Calculated properties

Task: estimate the r2SCAN+rVV10 result for LaSn3(110)/CdGeAs2(110).
Answer: minimum atom–atom distance between film and substrate 2.79 Å and interfacial dipole shift -1.45 eV

Q: What does r2SCAN give for the a-Zn0.9Zr0.1O1.1–4H-SiC interface (remark: a learned potential made the glass)?
A: The density of the insulating layer is 5.505 g/cc and the ε∞ of the gate dielectric is 4.251.

Task: estimate the r2SCAN result for amorphous Lu2O3 on monolayer WSe2 (remark: a learned potential made the glass; this method failed its lab check).
Answer: density of the insulating layer 9.266 g/cc and ε∞ of the gate dielectric 3.665

Task: estimate the r2SCAN+rVV10 result for Cs(110)/ZnGeN2(010) (remark: this method failed a lab check: work of separation).
Answer: interface separation energy 0.89 J/m^2

Task: estimate the r2SCAN+rVV10 with HSE06 band edges result for SrRuO3(010) deposited on GaP(100) (remark: this method failed a lab check: a barrier's change between two metals on one substrate).
Answer: n-type Schottky barrier 0.94 eV and p-type Schottky barrier 1.27 eV

Q: What does r2SCAN with hybrid band edges give for the a-Si2Ta2O9–MoTe2 monolayer interface (remark: a learned potential made the glass; this method failed its lab check)?
A: The conduction band discontinuity (Si2Ta2O9 minus MoTe2) is 0.762 eV and the valence band discontinuity (barrier for holes from MoTe2 into Si2Ta2O9) is 4.623 eV.

Q: What does r2SCAN+rVV10 give for Co2MnSi(110)/MnPt(110)?
A: The interface separation energy is 4.07 J/m^2, the minimum atom–atom distance between film and substrate is 2.33 Å and the ΔΦ (Co2MnSi relative to MnPt) is 0.20 eV.

Q: What does r2SCAN+rVV10 give for TiGe2(111)/BiTi8O7(010)?
A: The interface separation energy is 1.52 J/m^2, the minimum atom–atom distance between film and substrate is 2.53 Å and the ΔΦ (TiGe2 relative to BiTi8O7) is 1.24 eV.

Q: What does r2SCAN give for Lu on 3C-SiC(110)?
A: The energy per unit interface area is 0.79 J/m^2.

Task: estimate the r2SCAN+rVV10 result for Ag(110)/MgGeAs2(110).
Answer: minimum atom–atom distance between film and substrate 2.56 Å and interfacial dipole shift -0.52 eV

Task: estimate the r2SCAN result for Ti5Si3(0001)/Si(111) contact with Bi dopant atoms on interfacial Si sites (0.65 × 10¹⁴ atoms per square centimeter) (remark: a nearly equal site gives another shift; an idealized interface; this method failed its lab check).
Answer: ΔφBn, doped minus clean interface -0.07 eV

Q: What does r2SCAN give for Zr3Cu4Si2 on diamond(111)?
A: The energy per unit interface area is 2.39 J/m^2.